Computed values

Formula  Case  Functional  Remark  Fermi level at the +1/0 charge-state crossover, relative to the monolayer WS2 VBM [eV]
interstitial O defect in the near-interface region of an amorphous HfO2/monolayer WS2 stack  0.3 Å into the monolayer WS2 from interface 1, bonded to 3 Hf at charge +1, bonded to 3 Hf at charge -2  HISS  one site in one model; one charge is only metastable; the glass itself may hold the carrier; includes a wider rearrangement of the stack; the defect moves or rebonds away from this site; not converged with the cell's size; its depth differs with its charge; the same calculation in HSE06 missed its lab check  -0.91